| formula | space group | system | functional | remark | result |
|---|---|---|---|---|---|
| Ta2Ni3 | P4/nmm | (100) surface, 4.7 Å film | DFT (PBEsol) | - | γ_surf 3.22 J/m² |
| HgZnS2(100) | Pmn2_1, no. 31 | 9.8 Å film | HSE06 hybrid DFT | - | E_vac − E_CBM 4.19 eV |
| Sc2RuCo | P4/mmm, no. 123 | - | HSE06 hybrid DFT | - | electronic DOS in a window of about ±0.2 eV centered on the Fermi energy 0.317 states/eV per atom |
| barium manganese tungstate | I4/mmm, no. 139 | oxygen-site nitrogen, 1 in 18 | r2SCAN meta-GGA | not the ground state | total spin moment ms of the cell 14 μ_B; largest atomic spin magnetic moment 4.317 μ_B |
| SrCuNiF6 | C2 | (100) surface, 10.8 Å film | MACE-MPA-0 (machine-learned potential) | - | γ_surf 0.49 J/m² |
| Co5Ag2Cu | P3m1, no. 156 | - | DFT-LDA | - | electronic DOS in a window of about ±0.4 eV centered on the Fermi energy 0.938 states/eV per atom; spin polarization near the Fermi level -54.99 %; largest atomic spin magnetic moment 1.620 μ_B |
| La2PdZnAs2O2 | P-4m2 | Sn substituting for As, 1 in 8 | r2SCAN meta-GGA | - | substitution energy 0.59 eV |
| CdHg4ZnS6 | Cm | - | DFT (PBEsol) | - | B0 63 GPa |
| Pt5Ag(110) | P4/mmm, no. 123 | 7.8 Å film | r2SCAN meta-GGA | - | theoretical band gap Eg 0.00 eV |
| In5Cl3I2(010) | C2/m, no. 12 | 7.2 Å film | HSE06 hybrid DFT | doubtful: the cell's symmetry or starting geometry may have kept it from a lower structure | E_vac − E_VBM 5.54 eV |
| Ti2ZrMoTe8 | P2/m, no. 10 | 2D slab, 2 layers | HSE06 hybrid DFT | not the ground state; doubtful | spin polarization near the Fermi level 53.08 % |
| Ta6Ru5Rh | C2/m | (110) surface, 8.1 Å film | r2SCAN+SOC | - | WF 4.25 eV |
| Ba2ZnGa4Ge3 | P-4m2 | neutral Ge-on-Ga antisite (site 3 of 3), 30-atom cell | r2SCAN meta-GGA | - | mean radial displacement of the defect's first coordination shell (positive outward) 0.036 Å; max. displacement of host atoms 0.072 Å |
| Sc6Zn2CS | C2/m | - | HSE06 hybrid DFT | - | shear sound speed (polycrystalline) 3.542 km s⁻¹; Debye temperature from elastic constants 437.1 K |
| PtFeO2 | - | slab model of the (11-20) surface, about 8 Å thick (on the ordered crystal's own axes), with Co for the outermost Fe | HSE06 hybrid DFT | - | largest atomic spin magnetic moment 2.482 μ_B |
| In3Ga9Al12Ge2As22 | Cm, no. 8 | far pair | DFT (PBEsol) | doubtful: the reference from which the result counts may be unsound | E_int of the pair (< 0 for attraction) -0.530 eV |